Simulation summary

Within r2SCAN+rVV10, the reaction O-H* + Si(nPr)Cl3 → O-SiCl3* + C3H8 (first ligand exchange) on OH-terminated α-cristobalite SiO₂(101), 4.9 single SiOH/nm² (1.63 nm² slab cell) is found to have a H-C distance at the transition state (a bond that the reaction forms) of 1.35 Å, a Si-O distance at the transition state (a bond that the reaction forms) of 1.79 Å, a O-H distance at the transition state (a bond that the reaction breaks) of 1.26 Å, a Si-C distance at the transition state (a bond that the reaction breaks) of 2.08 Å and a lower bound on the transition state's imaginary frequency of 1135 cm-1.